Calculated properties

r2SCAN predicts that a neutral missing scandium atom (13-fold site) in Sn2Ni3Sc2 (R3m, no. 160) (28-atom cell, chemical potentials of the pure elements) has a defect formation energy of 3.37 eV.

PBEsol gives the CoRuHfSc (110) surface (P4mm, no. 99) (thickness t = 8.9 Å) a work function of 4.26 eV.

PET-OMat-S (machine-learned potential) gives a tin substitutional on aluminum (site 1 of 2) in ZrHf2Al4C6 (R-3m, no. 166) (1 in every 16 substituted) a substitution energy of 2.08 eV.

rVV10 gives HgTeSe2 (C2/m) (remark: without LO-TO splitting) a top optical phonon of 197 cm-1.

EAM (force field) gives the (11-20) surface of FeCo3Ni2 (P3m1) (3.7 Å film) a surface energy of 2.15 J/m2.

PBEsol gives Pd2Ca6Ge (P-62m, no. 189) a calculated band gap of 0.00 eV.

r2SCAN gives In3Pd2Sc3 (P-62m, no. 189) a density of states within about 0.2 eV of the Fermi level of 0.562 states/eV per atom.

r2SCAN predicts that the Ti2Zr2Hf3N7 (001) surface (C2/m, no. 12) (thickness t = 13.9 Å) has a density of states within about 0.2 eV of the Fermi level of 0.413 states/eV per atom.